Calculations on Mg₆O₈Pd [Fm3̄m, #225] with r2SCAN meta-GGA yield an E_f of -2.5 eV atom⁻¹.

Calculations on Ga₂Hf₂MgSe₈ [P3̄m1, #164] with r2SCAN+rVV10 yield an E_f of -1.2 eV atom⁻¹.

Experimentally, Cl2Hg (orthorhombic, Pnma) has a formation enthalpy of -224.3 kJ/mol. Calculations on Cl₂Hg [P4₂/mnm, #136] with r2SCAN+rVV10 yield an E_f of -0.8 eV atom⁻¹.

With r2SCAN meta-GGA, we obtain for YbAgSn [P-6m2] an E_f of -0.6 eV atom⁻¹.

In experiments on O3Y2 (Ia-3), the formation enthalpy is -455.4 kcal/mol (cubic, 298 K). With HSE06 hybrid DFT, we obtain for cubic O₃Y₂ [Ia3̄, #206] an E_f of -3.7 eV atom⁻¹.

Calculations on O₄SnTh [P2/c, #13] with HSE06+D3 yield an E_f of -2.9 eV atom⁻¹.

With r2SCAN meta-GGA, we obtain for KTa2W4N8 [Pmm2] an E_f of -0.7 eV atom⁻¹.

Measurements on CMo (phase not stated) find a formation enthalpy of -2 kcal/mol (298 K). Calculations on CMo [P2₁3, #198] with r2SCAN meta-GGA yield an E_f of 0.7 eV atom⁻¹.

Calculations on Cu₃O₆Sr₂Ta [P6₃/mcm, #193] with r2SCAN meta-GGA yield an E_f of -2.2 eV atom⁻¹.

With HSEsol, we obtain for Br₈Cl₁₆Cs₇LiPt₄ [Cmm2, #35] an E_f of -1.3 eV atom⁻¹.

With r2SCAN meta-GGA, we obtain for Ca₉In₂O₁₂ [P1, #1] an E_f of -2.9 eV atom⁻¹.

Calculations on Al₂MoSi₂Ti [Amm2, #38] with r2SCAN meta-GGA yield an E_f of -0.4 eV atom⁻¹.

With r2SCAN meta-GGA, we obtain for AsNaP₅Pd₃ [Cc, #9] an E_f of -0.5 eV atom⁻¹.

Calculations on Al₃Cu₃Zn₂ [R3̄m, #166] with r2SCAN meta-GGA yield an E_f of -0.1 eV atom⁻¹.

With r2SCAN meta-GGA, we obtain for CdHf₂NiO₇ [Cmcm, #63] an E_f of -2.5 eV atom⁻¹.

With r2SCAN meta-GGA, we obtain for CRe₂ [P6₃/mmc, #194] an E_f of -0.1 eV atom⁻¹.

Calculations on Sm2Os3Zn [P63/mmc] with r2SCAN meta-GGA yield an E_f of -0.2 eV atom⁻¹.

Measurements on MgTe (phase not stated) find a formation enthalpy of -50 kcal/mol (298 K). Calculations on MgTe [Fm-3m] with r2SCAN+rVV10 yield an E_f of -1.0 eV atom⁻¹.

With r2SCAN+rVV10, we obtain for S₄TiTl₄ [P1̄, #2] an E_f of -0.8 eV atom⁻¹.

With r2SCAN meta-GGA, we obtain for Mn₃N₄Ti [Pm3̄m, #221] an E_f of -0.9 eV atom⁻¹.

Calculations on GaSe₂₇Ta₅₂ [P1, #1] with r2SCAN+D4 yield an E_f of -0.5 eV atom⁻¹.

With r2SCAN meta-GGA, we obtain for Fe₂MoSi [Fm3̄m, #225] an E_f of -0.1 eV atom⁻¹.

Calculations on F₂₄P₈PtRu [R3m, #160] with HSE06+D3 yield an E_f of -2.4 eV atom⁻¹.

Calculations on Al₂Mn₃Sn [P4/mmm, #123] with r2SCAN meta-GGA yield an E_f of -0.1 eV atom⁻¹.

Calculations on Ni₄SbSn₃ [Pmm2, #25] with r2SCAN+rVV10 yield an E_f of -0.3 eV atom⁻¹.

Calculations on Ba4Ti11O26 [P1] with r2SCAN meta-GGA yield an E_f of -3.4 eV atom⁻¹.

With r2SCAN meta-GGA, we obtain for AuBGe₃₈Ni₃₄PdPt₄Sn [Cm, #8] an E_f of -0.3 eV atom⁻¹.

Calculations on Cu₂I₂Te₃ [R3̄m, #166] with r2SCAN+rVV10 yield an E_f of -0.1 eV atom⁻¹.

Calculations on Ag₃As [Pmmn, #59] with r2SCAN meta-GGA yield an E_f of 0.1 eV atom⁻¹.

Calculations on Ca₃CuGa₂P₃S [R3m, #160] with r2SCAN meta-GGA yield an E_f of -1.2 eV atom⁻¹.

Calculations on AsGaGeO₆ [C2, #5] with r2SCAN+rVV10 yield an E_f of -1.6 eV atom⁻¹.

Calculations on AlBiMn₂O₈Pb [Cm, #8] with r2SCAN+U+rVV10 yield an E_f of -2.0 eV atom⁻¹.